{"compound": "ZnTe–ZnSe alloy (10% ZnSe) doped with Li to 10^20.6 cm⁻³ and grown at 1000 °C at anion share 1", "method": "r2SCAN", "log10 of the p-type carrier density in 1/cm³": 20.43, "log10 dopant solubility [cm^-3]": 20.74, "supersaturation Δμ [eV]": -0.0373}